According to PBEsol, the Ta-Au compound Ta4Au [I4/m] has a C33 of 266.6 GPa, a C44 of 80.42 GPa, a Poisson's ratio ν_H in the Hill approximation of 0.357, a speed of sound (longitudinal, polycrystalline) of 4.129 km s⁻¹, a transverse elastic wave velocity in the polycrystal of 1.946 km s⁻¹ and a Debye temperature from elastic constants of 251.0 K.